Simulation summary

monoclinic HfO2 (P21/c), Nb on Hf's site next to Sc on Hf's site, charge +1, spin 1/2, about C1 symmetry, nucleus: Nb with 7 O at 1.88 to 2.28 Å, part of the defect, 4.27 Å from the atom with the most spin by HSE06 (remark: transition-metal guests' couplings missed their lab check) → isotropic ⁹³Nb hyperfine coupling a 0.24 MHz, axial ⁹³Nb hyperfine coupling b (A∥ = a + 2b) -0.13 MHz